Calculated properties

Ca3 Cd1 Te4 (P-43m), (100) slab / r2SCAN / surface energy 0.4 J/m2
Ag1 Cu2 Nb1 Se4 (P-42m), (001) slab / r2SCAN (remark: may be polar) / surface energy 0.6 J/m2
In2 O7 Rb2 Sc2 (P-31m), (10-11) slab / r2SCAN / surface energy 1.0 J/m2
cubic LaAlO3 (Pm-3m), (110) surface / r2SCAN (remark: may be polar) / surface energy 4.6 J/m2
La2Pt4Cu3 (Cmce), (011) surface / r2SCAN / surface energy 1.3 J/m2
Ca1 Cu1 In2 (Cmcm), (041) slab / PBEsol / surface energy 0.8 J/m2
Ge1 In1 Te3 (P-31m), (10-12) slab / r2SCAN+rVV10 / surface energy 0.3 J/m2
Ag2 Ge1 Te4 Zn1 (I-4), (123) slab / r2SCAN (remark: may be polar) / surface energy 0.4 J/m2
Al2 In1 Pd5 (I4/mmm), (114) slab / r2SCAN / surface energy 1.4 J/m2
α-germanium nitride, (0001) slab / r2SCAN / surface energy 2.1 J/m2
Bi3 Ge1 S6 (Cmc21), (021) slab / r2SCAN+rVV10 / surface energy 0.3 J/m2
B6 Hf2 Ta1 (P6/mmm), (10-12) slab / r2SCAN / surface energy 3.0 J/m2